Simulation summary

The etch step (*Si)(*SiH)2Si(OH) + H2O(g) + H2O(g) → (*SiH)2Si(OH)2 + *SiH + H2O(g) (H2O breaking the Si-Si back bond, with a second H2O as the proton's relay) on Si(110), with one H on each top Si atom (1.25 nm² cell) was studied in HSE06-D3(BJ)//r²SCAN+rVV10 (remark: its k-points omit Γ, so the gap may be too wide), where its calculated initial thin-slab band gap including surface states equals 2.51 eV, its highest occupied orbital energy of the initial slab on the absolute vacuum scale equals -5.63 eV, its slab LUMO energy vs. vacuum before the reaction step equals -3.12 eV, its calculated thin-slab E_gap incl. surface states after reaction and desorption of any volatile product equals 2.55 eV, its position of the slab's highest occupied electronic level after the step and loss of any gaseous product (vacuum level set to zero) equals -5.52 eV and its bottom of the slab's unoccupied states relative to vacuum at the end of the step, with any evolved gas removed equals -2.97 eV.
the reaction between surface-bound TaNBr4 and one hydrogen adatom to give TaNBr3 and HBr, both adsorbed, on the N-terminated (10-11) face of epsilon-phase TaN was studied in r²SCAN+rVV10//rev-vdW-DF2 (remark: the same calculation in rev-vdW-DF2 missed its lab check; close to its periodic image, so may depend on the cell's size; the barrier may be far too high, as the path may not begin at the reactant's lowest pose; only an estimate, as no saddle converged), where its energy barrier measured from the isolated adsorbed reactants equals 3.49 eV.
Within HSE06 on r²SCAN geometries, an O atom (bonded to 1 Ga and 2 Zn at 1.83 to 2.02 Å) in amorphous InGaZnO4 (defect-free, quenched sample 8) (remark: such values missed their lab check; a learned potential made the glass) is found to have a ¹⁷O NMR quadrupolar coupling parameter C_Q of 5.39 MHz.
MoCl5 adsorbed on a full inhibitor layer of butyl(dimethylamino)dimethylsilane (bound by SiMe2(nBu)(NMe2) + H* → SiC6H15* + C2H7N; 2.7 per nm²) on a-Al2O3 (7.2 OH/nm²) (1.11 nm² periodic slab, gas held at 10 Pa) was studied in transition-state theory on HSE06-D3(BJ)//r²SCAN+rVV10 (remark: not checked against measurements; one patch of a glass that a learned potential made; the slab has a lower form; with estimated vibrations), where its log10 of the equilibrium site occupancy (fraction of sites) by the intact molecule at 400 °C, neglecting reactions equals -8.2.